Computed values

* Co5Ti [Cmmm]: r2SCAN (remark: doubtful) total magnetic moment per atom 1.15 μB per atom
* D019 Ir3Mo, rhodium replacing molybdenum (RhMo), 1 out of 6: LDA (remark: doubtful: it includes the strain energy of another functional's geometry) energy of substitution 1.76 eV
* ZrBrCl [R3m], sheet, 2 layers: N12-SX calculated electronic band gap 1.08 eV
* PdK4P2S8 [P-1], oxygen replacing sulfur (OS) (site 4 of 4), 1 out of 16: MACE-MPA-0 (machine-learned potential) (remark: doubtful: it relaxed to a cell whose proportions differ from the given one's by over 8%) energy of substitution -1.76 eV
* Zn2AgMg [I-4m2], neutral zinc vacancy defect (VZn) (site 1 of 2), supercell of 32 atoms: HSE12 (remark: doubtful) electronic density of states near the Fermi level (within about 0.4 eV) 0.206 states/eV per atom
* AlIn3As2Sb2(11-20) surface [P3m1], film thickness 6.6 Å: PBEsol E_vac − E_CBM 4.35 eV
* ScHfPd6 [P4/mmm], Au substituting for Pd (next to 4 Hf and 8 Pd), 1 in 24: optB86b-vdW (remark: doubtful: it includes the strain energy of another functional's geometry) energy of substitution 0.23 eV
* PtY2Si, slab cut parallel to the (001) plane, ca. 7 Å thick, in the ordered crystal's own setting, outermost Y sites occupied by La: HSE06 calculated electronic band gap 0.00 eV
* V3Nb2TiN6 [P1], neutral vanadium antisite on the niobium site (site 1 of 2), supercell of 36 atoms: PBEsol average outward displacement of the defect's nearest neighbors -0.055 angstrom, maximum change in position of a host atom 0.132 angstrom
* Ga4P3As [P2221], neutral P-on-As antisite, 32-atom cell, from the pure elements: MS2 (remark: doubtful: it includes the strain energy of another functional's geometry) energy of formation -0.20 eV
* Sc2AsSb(110) surface [P4/mmm], film thickness 8.4 Å: r2SCAN average distance from each atom to its closest neighbor 2.771 angstrom, film thickness (nucleus to nucleus) 6.215 angstrom, shortest interatomic distance d_min 2.639 angstrom
* Sn2Cd2PSb3 [C2]: r2SCAN Hill-averaged shear modulus G_H 21.95 GPa, VRH Young's modulus 56.94 GPa, Voigt-Reuss-Hill Poisson ratio ν_VRH 0.297, longitudinal sound velocity v_l (polycrystalline) 3.714 km/s, speed of sound (shear waves, polycrystal) 1.997 km/s, elastic Debye temperature θ_D 208.3 K
* GaCsH4(100) surface [Pnma], film thickness 14.8 Å: PBEsol+SOC (remark: doubtful: it includes the strain energy of another functional's geometry) surface formation energy 0.14 J m⁻²
* GdBaO3 [R-3c], neutral gadolinium vacancy defect (VGd), 30-atom host supercell, chemical potentials taken from the elemental phases: HSE06 (remark: doubtful: it includes the strain energy of another functional's geometry) energy of formation 12.95 eV
* CoPdSb4 [P2_1/c]: HSE06 calculated electronic band gap 0.00 eV
* InZn3Pd4La2 [P-4m2]: r²SCAN+SOC electronic density of states near the Fermi level (within about 0.4 eV) 0.580 states/eV per atom
* NiZrGe(100) surface [Pnma], film thickness 9.8 Å: r2SCAN WF 4.50 eV
* Mn2SiGe3 [Amm2]: PBEsol+DMFT (remark: not the ground state) maximum dynamically screened moment of a d shell in the paramagnetic state 1.104 μB, largest instantaneous d-electron local moment 2.124 μB, quasiparticle mass enhancement 3.306
* YPd5Sn [P4/mmm], neutral Y-on-Sn antisite, 28-atom cell, from the pure elements: HSE06 (remark: doubtful: it includes the strain energy of another functional's geometry) energy of formation 0.58 eV
* L12 TiIr3 [Pm-3m], W substituting for Ir, 4.17% W: r2SCAN electronic density of states near the Fermi level (within about 0.4 eV) 0.675 states/eV per atom
* Al3Zr5N [P6_3/mcm], phosphorus replacing nitrogen (PN), 1 out of 4: MACE-MPA-0 (machine-learned potential) energy of substitution 1.27 eV
* CuAgBa2 [R3m]: r²SCAN+SOC (remark: doubtful: it includes the strain energy of another functional's geometry) heat of formation -0.13 eV/atom
* Hf3ZrCN2 [R3m], (11-20) surface, 6.4 Å film: PBEsol surface formation energy 2.74 J m⁻²
* NiMn3Ba4As4N2 [P1]: r2SCAN (remark: doubtful) electronic density of states near the Fermi level (within about 0.4 eV) 0.306 states/eV per atom, spin polarisation in the vicinity of the Fermi level 93.30 %, highest spin moment of any atom 3.599 μB
* Fe2P2O7, (010) film, about 12 Å thick, with Sn for the outermost Fe: r2SCAN IP 4.21 eV
* tungsten diarsenide [C2/m, no. 12], bromine at the arsenic position (6-fold site), 1/24 substitution: r²SCAN-L electronic density of states near the Fermi level (within about 0.4 eV) 0.462 states/eV per atom
* Sn2AuSb(11-20) surface [R3m], film thickness 4.1 Å: HSEsol (remark: doubtful: it includes the strain energy of another functional's geometry) surface formation energy 0.47 J m⁻²
* ScRh4 [I4/m], (110) surface, 8.6 Å film: SCAN+rVV10 (remark: doubtful: it includes the strain energy of another functional's geometry) surface formation energy 3.02 J m⁻²
* CuAuPt4 [P4/mmm]: PET-OMat-S (machine-learned potential) (remark: without LO-TO splitting) highest phonon wavenumber at q = 0 (without LO–TO splitting) 215 cm^-1
* CdCaPH(11-20) surface [P6_3mc], film thickness 6.3 Å: r2SCAN E_vac − E_CBM 3.06 eV
* Hg2Cd3ZnS6 [P1]: LDA calculated electronic band gap 0.41 eV
* SnGe3O8 [C2/m], Fe substituting for Ge (site 2 of 2), 1 in 9: PBEsol total spin moment m_s of the cell 2 μB, highest spin moment of any atom 1.579 μB